PET-OMAD-S (machine-learned potential) predicts that BaPbZr2O6 in P4/mmm, no. 123 (-0.8% uniaxial strain along [001]) has a volume of 14.3 Å³ per atom.
r2SCAN meta-GGA gives Hf2N in P42/mnm (at 4 GPa) a lattice constant a of 5.280 Å, a lattice constant c of 3.222 Å, a density of 13.71 g/cm³ and a mean distance to the nearest neighbour of 2.205 Å.
GGA-PBEsol gives MgPb2S2Se in Imm2, no. 44 (+1.5% biaxial strain in the (100) plane, other dimensions held) a theoretical band gap of 0.66 eV.
GGA-PBE gives a two-dimensional structure of TaS2 a lowest optical phonon at the zone centre (negative if imaginary) of 218.2 cm⁻¹.